Simulation summary

With r2SCAN+rVV10, we obtain for the band of the Si-O stretch of O bonded to B and Si (mixed with the B-Cl stretch of Cl bonded to B; one mode per cell) at the reacting site after the step O-SiMe3* + BCl3 → O-BCl2* + SiMe3Cl (earlier: SiMe3(NMe2) binds at O-H and loses NMe2 as HNMe2) on α-cristobalite SiO2(101) surface with 4.9 single silanol groups per nm² (1.6 nm² supercell) (remark: such values missed their lab check in r2SCAN+rVV10; the product may have lower forms) a harmonic wavenumber of 862 cm-1 and a harmonic wavenumber with D in place of H of 862 cm-1.
Calculations on the band of the Hf-O stretch of OH bonded to Hf and Zr (one mode per cell) at the reacting site after the step O-H* + ZrCl4 → O-ZrCl3* + HCl on HfO2(-111) (monoclinic, hydroxylated, terminal OH 2.3/nm², bridging OH 2.3/nm²) (1.3 nm² supercell) with rev-vdW-DF2 (remark: such values missed their lab check in r2SCAN+rVV10; the product may have lower forms; less sure, as it couples to atoms that were held) yield a harmonic wavenumber of 421 cm-1.
Calculations on the band of the antisymmetric N-H stretch of NH2 bonded to Si (the lower in wavenumber of 2 such; one mode per cell) at the reacting site before the step N-H* + SiMe3(NMe2) → N-SiMe3* + HNMe2 on Si3N4 (amorphous, surface NH2: 4.3 nm⁻², surface NH: 4.3 nm⁻²) (1.2 nm² supercell) with r2SCAN+rVV10 (remark: such values missed their lab check in r2SCAN+rVV10; one small patch, and a learned potential made the glass) yield a harmonic wavenumber of 3558 cm-1, an anharmonic wavenumber (Morse estimate) of 3401 cm-1 and a harmonic wavenumber with D in place of H of 2619 cm-1.